DFT (PBEsol) predicts that monoclinic Ag4 Sc1 Y1 (C2/m) has a formation enthalpy of -0.33 eV per atom.